Task: estimate the DFT-r2SCAN result for MgZrZn in P4/nmm.
Answer: average DOS within approximately ±0.2 eV of the Fermi level 0.520 states/eV per atom

Q: What does DFT-r2SCAN give for Mg2Zr2Cd in I4/mmm?
A: The average DOS within approximately ±0.2 eV of the Fermi level is 0.842 states/eV per atom.

Q: What does BLYP give for SrPt2Hg3 in P6/mmm?
A: The average DOS within approximately ±0.2 eV of the Fermi level is 0.410 states/eV per atom.

Q: What does AM05 give for Zr2AuZn in Pmmm?
A: The average DOS within approximately ±0.2 eV of the Fermi level is 0.990 states/eV per atom and the average Fermi velocity is 3.945 10⁵ m/s.

Task: estimate the DFT-HSE06 result for PtAuAgZn in P4mm.
Answer: average DOS within approximately ±0.2 eV of the Fermi level 0.224 states/eV per atom, average Fermi velocity 12.43 10⁵ m/s, G_Hill 44.17 GPa, VRH Young's modulus 119.7 GPa, elastic stiffness c11 213.3 GPa and elastic stiffness c12 84.80 GPa

Q: What does PBEsol+SOC give for tetragonal LaC2 in I4/mmm?
A: The average DOS within approximately ±0.2 eV of the Fermi level is 0.327 states/eV per atom.

Q: What does DFT-r2SCAN give for Ti3Ir2Ge3 in P-62m?
A: The average DOS within approximately ±0.2 eV of the Fermi level is 0.684 states/eV per atom.

Q: What does DFT-HSE06 give for Zr3TaNi2 in Fmm2?
A: The average DOS within approximately ±0.2 eV of the Fermi level is 0.577 states/eV per atom.

Task: estimate the v2-sregTM result for YZn5Sb in P4/mmm.
Answer: average DOS within approximately ±0.2 eV of the Fermi level 0.455 states/eV per atom

Q: What does optB86b-vdW give for Sr2Ni3 in Immm?
A: The average DOS within approximately ±0.2 eV of the Fermi level is 0.652 states/eV per atom.

In the lab, unstrained PtMn (P4/mmm) shows an ordered moment of 4.3 μB (for Mn, neutron diffraction).
Task: estimate the HSE12 result for PtMn in Pm-3m (constrained to the NiMn lattice).
Answer: average DOS within approximately ±0.2 eV of the Fermi level 0.238 states/eV per atom, spin polarization around the Fermi energy -10.91 % and maximum local spin moment 4.232 Bohr magnetons

Q: What does r²SCAN+SOC give for CaMg2Ga4 in I4/mmm?
A: The average DOS within approximately ±0.2 eV of the Fermi level is 0.427 states/eV per atom.

Task: estimate the DFT-PBEsol result for Ti4IrCu3 in P4mm.
Answer: average DOS within approximately ±0.2 eV of the Fermi level 0.704 states/eV per atom, G_Hill 62.70 GPa, VRH Young's modulus 166.5 GPa, elastic stiffness c11 268.4 GPa, elastic stiffness c12 78.00 GPa and elastic stiffness c13 138.8 GPa

Q: What does DFT-PBEsol give for ZnAl2B6 in P6/mmm?
A: The average DOS within approximately ±0.2 eV of the Fermi level is 0.104 states/eV per atom.

Q: What does DFT-r2SCAN give for Ti4GaC2Se in P-6m2?
A: The average DOS within approximately ±0.2 eV of the Fermi level is 0.259 states/eV per atom.

Task: estimate the DFT-PBEsol result for Pd3Sn in Pmmn.
Answer: average DOS within approximately ±0.2 eV of the Fermi level 0.382 states/eV per atom